First-principles data

WTi3O8 (tungsten titanium oxide) (Immm) by HSE06 -> computed bandgap energy 0.00 eV